Simulation summary

## CsRbNaP in P63mc
SevenNet-l3i5 (machine-learned potential) results
E_form: -0.24 eV atom⁻¹

## cubic In2NiPd in Fm-3m
MACE-MPA-0 (machine-learned potential) results
E_form: -0.28 eV atom⁻¹

## hexagonal ZrScN in P-6m2
rev-vdW-DF2 results
E_form: -1.40 eV atom⁻¹

## rhombohedral Lu2MgGeO6 in R-3
DFT-PBEsol results
E_form: -2.85 eV atom⁻¹

## orthorhombic Nb2Hf2C3N in Pmmm
r2SCAN+SOC results
remark: doubtful: it includes the strain energy of another functional's geometry
E_form: -1.10 eV atom⁻¹

## cubic AuNi4Lu in F-43m
DFT-HSE06 results
E_form: -0.31 eV atom⁻¹

## monoclinic BiAgBaSeS2 in Pm
MS2 results
remark: doubtful: it includes the strain energy of another functional's geometry
E_form: -0.93 eV atom⁻¹

## YPdIn in P-62m
DFT-r2SCAN results
E_form: -0.92 eV atom⁻¹

## tetragonal Sn2HfSiO8 in I-4m2
DFT-r2SCAN results
E_form: -2.41 eV atom⁻¹

## tetragonal Ba4SbTe2I in I4/mmm
vdW-DF-cx results
E_form: -1.81 eV atom⁻¹

## triclinic Pt3Se2S6 in P1
LAK results
remark: doubtful: it includes the strain energy of another functional's geometry
E_form: -0.17 eV atom⁻¹

## tetragonal In2Zn2FePdTi2 in P-4m2
PET-OMat-S (machine-learned potential) results
E_form: -0.20 eV atom⁻¹

## tetragonal Sn2Ru2Ba in I4/mmm
DFT-PBEsol results
E_form: -0.21 eV atom⁻¹

## tetragonal Cd2Hg2Se3Te in P-4m2
DFT (LDA) results
E_form: -0.34 eV atom⁻¹

## trigonal Zn2Cd3MgO6 in P3m1
DFT (LDA) results
remark: doubtful: it includes the strain energy of another functional's geometry
E_form: -1.59 eV atom⁻¹

## cubic BiAuBa2 in Fm-3m
DFT (LDA) results
E_form: -0.88 eV atom⁻¹

## orthorhombic SnZr2 in Cmmm
SG4 results
E_form: -0.56 eV atom⁻¹

## tetragonal TiCu2Ag2S4 in I-42m
DFT-PBEsol results
E_form: -0.59 eV atom⁻¹

## rhombohedral FeVF6 in R-3
MS-PBEl results
remark: doubtful: it includes the strain energy of another functional's geometry
E_form: -2.53 eV atom⁻¹

## tetragonal ZnAuY4 in P4/mmm
DFT-r2SCAN results
E_form: -0.42 eV atom⁻¹

## tetragonal ordered CdSe0.5Te0.5 in I-42d
DFT-HSE06 results
E_form: -0.68 eV atom⁻¹

## HfTiMoZn in F-43m
AM05 results
E_form: -0.11 eV atom⁻¹

## rhombohedral Sc2N in R-3m
DFT-HSE06 results
remark: doubtful: it includes the strain energy of another functional's geometry
E_form: -1.35 eV atom⁻¹

## In3GaAlSb5 in R3m
DFT-HSE06 results
E_form: -0.23 eV atom⁻¹